vdW-DF2 gives NH2 on Ir(111) bearing a (2×2) quarter layer of O at fcc sites (associative (non-dissociative) adsorption at 0.98 nm⁻²) a shortest N-Ir bond length between adsorbate and surface of 2.12 Å.